Computed values

Y5HfN6 (C2/m), at 10 GPa
functional: PBEsol
cell volume per atom: 13 Å³/atom

Sc2Pd3Ag (P4mm, no. 99), -2% biaxial strain in the (001) plane
functional: MACE-MPA-0 (machine-learned potential)
cell volume per atom: 17 Å³/atom